Task: estimate the HSE06 result for monoclinic Cu₂CdIn₂Se₃S₂ (Cm, #8).
Answer: conduction-band effective mass 0.11 m_0

Task: estimate the vdW-DF-cx result for triclinic Al₂SeSCl₂ (P1̄, #2) (remark: doubtful).
Answer: conduction-band effective mass 0.49 m_0